r2SCAN with HSE06 band edges gives an iron dopant on a germanium site in wurtzite-derived cadmium germanium nitride (μ<sub>i</sub> fixed by the host's decomposition phases) (remark: further charges may be stable) an E<sub>form</sub> (E<sub>F</sub> at midgap) of 1.80 eV. r2SCAN with HSE06 band edges predicts that C on N's site in ScGa3N4 in Cm (site 2a at 0.31 0 0.3, in the growth that favours it most) has an E<sub>form</sub> (E<sub>F</sub> at midgap) of 1.75 eV. r²SCAN gives a neutral vacancy on the carbon sublattice in Al<sub>4</sub>Zr<sub>2</sub>C<sub>5</sub> in R-3m (6c site (0, 0, 0.14), under C-rich conditions) a formation enthalpy of 0.1 eV. r2SCAN with HSE06 band edges predicts that a magnesium dopant on a copper site in Al<sub>3</sub>CuP<sub>2</sub>Se<sub>2</sub> in P-4m2 (in the growth limit that most favours this defect) has an E<sub>form</sub> (E<sub>F</sub> at midgap) of 0.60 eV. r²SCAN gives the Cr<sub>2</sub>AgS<sub>4</sub>(110) surface in Fd-3m (outermost layer S, subsurface Cr) a work function of 6.1 eV. r2SCAN+rVV10 with HSE06 band edges predicts that a vacancy on the cadmium sublattice in ordered Mg<sub>0.2</sub>Hg<sub>0.4</sub>Cd<sub>0.4</sub>Se in I-4m2 (in the growth limit that most favours this defect) has a charge-state +2 formation energy (E<sub>F</sub> at the VB maximum) of 1.29 eV, a charge-state +1 formation energy (E<sub>F</sub> at the VB maximum) of 2.20 eV, a charge-state 0 formation energy (E<sub>F</sub> at the VB maximum) of 2.16 eV, a charge-state -1 formation energy (E<sub>F</sub> at the VB maximum) of 2.30 eV and a charge-state -2 formation energy (E<sub>F</sub> at the VB maximum) of 2.77 eV. r2SCAN with HSE06 band edges predicts that Co on Cd's site in chalcopyrite CdSiAs2 in I-42d has an E(0/-) - E<sub>VBM</sub> of 0.97 eV and an E<sub>CBM</sub> - E(0/-) of 0.45 eV. HSE gives F on N's site next to interstitial H in wurtzite GaN in P63mc a metastable E(3+/2+) - E<sub>VBM</sub> of 2.56 eV and a metastable E<sub>CBM</sub> - E(3+/2+) of 0.63 eV.